Calculated properties

α-cristobalite SiO2(101) surface with 4.9 single silanol groups per nm², band of the rock of CH3 bonded to C (the higher in wavenumber of 2 such; one mode per cell) at the reacting site after the step O-H* + Hf(MeCp)2Me(OMe) → O-Hf(MeCp)Me(OMe)* + MeCpH, 1.6 nm² cell / GGA-PBEsol (remark: not checked against measurements; the product may have lower forms) / infrared intensity (per cell, field normal to the surface) 4.3 km/mol